First-principles data

Task: estimate the PBEsol result for tetragonal Tl2Te5 (I4/m, No. 87).
Answer: c44 2.07 GPa

Q: What does r2SCAN give for rhombohedral BaCu2Al (R-3m, No. 166) ([0001] axis strained uniaxially by +0.75%)?
A: The average lateral strain is -0.092 %.

Q: What does WC give for cubic NiSiGe (F-43m, No. 216) (with the lattice vectors of NiAlGe)?
A: The average DOS within approximately ±0.2 eV of the Fermi level is 0.342 states/eV per atom, the average Fermi velocity is 7.488 10⁵ m/s and the maximum local spin moment is 0.000 μB.

Task: estimate the SG4 result for monoclinic RbNaSb2S4 (C2, No. 5).
Answer: CBM effective mass 0.45 mₑ

Q: What does r2SCAN give for Zr2TaSn (Cmcm)?
A: The lowest optical-branch frequency at the BZ center (negative for an imaginary mode) is 78.52 cm^-1.

Q: What does r2SCAN give for HfZrGe2O8 (I-4m2)?
A: The mean high-frequency relative permittivity is 4.081, the orientationally averaged refractive index in the long-wavelength limit is 2.020 and the optical anisotropy Δn (ne − no) is 0.098.

Q: What does PBEsol give for B5P2AsBi2 (C2) (at 10 GPa)?
A: The volume is 13.9 Å3/atom.

Task: estimate the HSE06 result for orthorhombic Na3TaS2Se2 (Fmm2, No. 42).
Answer: calculated band gap 2.73 eV

Q: What does PBEsol give for rhombohedral Zr2InAs (R3m, No. 160) (remark: without LO-TO splitting)?
A: The top zone-centre optical mode is 280 cm^-1.

Task: estimate the HSE06 result for tetragonal CaLi2InS4 (I-42m, No. 121) (remark: without LO-TO splitting).
Answer: top zone-centre optical mode 381 cm^-1

Q: What does SevenNet-0 (machine-learned potential) give for rhombohedral Ti2PtAl3 (R-3m, No. 166)?
A: The incompressibility is 143 GPa.

Task: estimate the r2SCAN result for orthorhombic BaSrHgAs2 (Cmc21, No. 36).
Answer: volume 30.5 Å3/atom

Task: estimate the PBEsol result for Bi2O2S (P-3m1) (+2% biaxial strain in the (0001) plane).
Answer: lowest optical-branch frequency at the BZ center (negative for an imaginary mode) 67.17 cm^-1

Q: What does HSEsol give for trigonal Mg6Ir2Au (P-3m1, No. 164)?
A: The average DOS within approximately ±0.2 eV of the Fermi level is 0.336 states/eV per atom.

Task: estimate the r2SCAN result for hexagonal Y2AgAuTe (P-6m2, No. 187) (under 6 GPa).
Answer: volume 24.7 Å3/atom

Task: estimate the BEEF-vdW result for tetragonal BiScO2S (P4mm, No. 99) (remark: without LO-TO splitting).
Answer: top zone-centre optical mode 505 cm^-1